According to DFT-LDA, the neutral magnesium self-interstitial in Zn₄Mg₈Sr (C2/m, No. 12) (26-atom supercell) has a N(E) within ~0.4 eV of EF of 0.362 states/eV per atom.
According to r²SCAN+D3(BJ), Cu₃Pd₃Pt (R3̄, No. 148) has a N(E) within ~0.4 eV of EF of 0.866 states/eV per atom.
At the HSE03 level, substitutional indium on the strontium site in orthorhombic CuSrO₂ (on 1 of 8 sublattice sites) shows a N(E) within ~0.4 eV of EF of 0.162 states/eV per atom.
At the vdW-DF level, substitutional gallium on the zinc site (site 2 of 3) in Sn₃AlZn₄Sr₂ (C222, No. 21) (on 1 of 12 sublattice sites) shows a N(E) within ~0.4 eV of EF of 0.247 states/eV per atom.
At the r2SCAN meta-GGA level, AlAg₆Mg (P6̄m2, No. 187) (remark: doubtful) shows a N(E) within ~0.4 eV of EF of 0.296 states/eV per atom.
At the r2SCAN meta-GGA level, a neutral silver-site vacancy in SnAg₂PdMg₄ (R3̄m, No. 166) (32-atom supercell) shows a N(E) within ~0.4 eV of EF of 0.275 states/eV per atom.
According to rev-vdW-DF2, substitutional germanium on the silicon site (site 4 of 5) in Ni₄RuSi₁₀ (R3̄m, No. 166) (Ge doping level: 10%) has a N(E) within ~0.4 eV of EF of 0.290 states/eV per atom.
According to r2SCAN meta-GGA, the neutral zirconium self-interstitial in BiZr (P2₁3, No. 198) (32-atom supercell) has a N(E) within ~0.4 eV of EF of 0.539 states/eV per atom.
At the r2SCAN meta-GGA level, Ni₂RhSi₃ (P4/mmm, No. 123) shows a N(E) within ~0.4 eV of EF of 0.444 states/eV per atom.
At the DFT (PBEsol) level, substitutional nickel on the copper site in L12 ZnCu₃ (on 1 of 24 sublattice sites) shows a N(E) within ~0.4 eV of EF of 0.302 states/eV per atom.
At the TASK level, a neutral titanium antisite on the indium site in InAu₂Ti₃ (P4/mmm, No. 123) (24-atom supercell) shows a N(E) within ~0.4 eV of EF of 0.660 states/eV per atom, a DOS spin polarization near EF of 17.00 % and a maximum site-projected spin moment of 1.282 μB.
According to DFT-LDA, Ti5P3 (P63/mcm) has a N(E) within ~0.4 eV of EF of 0.864 states/eV per atom.
According to r²SCAN+D3(BJ)-ATM, Pt5S4Se3Te3 (P3m1) (remark: doubtful: the average over energy may be far from the value at the Fermi level itself, and can even change the other way) has a N(E) within ~0.4 eV of EF of 0.223 states/eV per atom.
According to DFT-LDA, K substituting for Y (15-fold site) in Y5Si3 (P63/mcm) (1 in 20) has a N(E) within ~0.4 eV of EF of 0.683 states/eV per atom.
At the DFT (PBEsol) level, ordered Ge₁.₅Si₂.₅C₃ (P1, No. 1) shows a N(E) within ~0.4 eV of EF of 0.119 states/eV per atom.
According to HSE06 hybrid DFT, Y3Au7Ga4 (P-1) has a N(E) within ~0.4 eV of EF of 0.389 states/eV per atom.